Computed values

With r2SCAN meta-GGA, we obtain for a neutral O-site vacancy (VO) in FeGe<sub>2</sub>NiO<sub>12</sub>Sr<sub>4</sub> in #123 a total magnetic moment change ΔM upon vacancy formation of 1.51 μ_B. Calculations on As<sub>2</sub>CrO<sub>12</sub>Zr<sub>2</sub> in #60 with HSE06 hybrid DFT yield a calculated band gap E<sub>g</sub> of 3.77 eV.